KRhZnH6 (P312) | r2SCAN shifted to the HSE06 gap | ordinary refractive index at 589 nm: 2.09 | refractive index nc at 589 nm: 1.84
Sr2MnTaO6 (P2_1/c) | r2SCAN+U | B/G ratio: 2.01 | longitudinal acoustic velocity: 6.22 km s⁻¹ | shear-wave speed cs: 3.40 km s⁻¹ | average sound velocity: 3.79 km s⁻¹ | θD: 486 K | κph,min: 1.3 W/mK
C7H7BrO (P21) | r2SCAN+rVV10 | b-axis hole mass mh,b: 1.1 m_e | hole effective mass perpendicular to the bc plane: 10 m_e
Pd2BiTe (Pbcm) | DFT (r2SCAN) | unscreened plasma frequency: 4.11 eV | rms electron group velocity at EF: 5.79 ×10⁵ m/s | electrical resistivity times electron MFP: 18.5 ×10⁻¹⁶ Ω m² | smallest intraband plasma frequency: 3.81 eV | maximum plasma energy ħω_p: 4.26 eV | resistivity–mean free path product along the best axis: 16.9 ×10⁻¹⁶ Ω m²
Y6Ru5Au (Immm) | DFT (r2SCAN) | reflectivity for light of wavelength 450 nm: 39 % | reflectivity for light of wavelength 550 nm: 44 % | reflectivity for light of wavelength 633 nm: 54 % | reflectivity for light of wavelength 650 nm: 57 %
BaAg2SiTe3Se (Cm) | r2SCAN+rVV10 | average volume per atom: 30 A^3/atom
Bi2MnBr8 (C2/m) | r2SCAN+U+rVV10 | DOS-weighted average of E − E_VBM over occupied Br 4p states: -2.04 eV
RbCrBr3 (P-1) | r2SCAN+U+rVV10 | hole effective mass mh* at 7° from [010]: 3.6 m_e | mh at 6° to the (001) plane normal: 5.7 m_e | m* of holes at 4° from the a-axis: 26 m_e
Ta6Mn5Ru (Immm) | DFT (r2SCAN) | average Bader volume of Ta: 14.3 Å3 | average Bader volume of Mn: 13.7 Å3 | average Bader volume of Ru: 18.6 Å3
PdSe2S4Cl2 (P-1) | r2SCAN+rVV10 | mh* at 29° from [1−11]: 2.3 m_e | mh* at 21° from [110]: 3.3 m_e | hole effective mass at 16° from the c axis: 9.7 m_e
C5H9N3O (P21/c) | r2SCAN+rVV10 | VB1–VB2 splitting: 0.00 eV
Nb7Ru (I4/mmm) | DFT (r2SCAN) | E_f: -0.1 eV per atom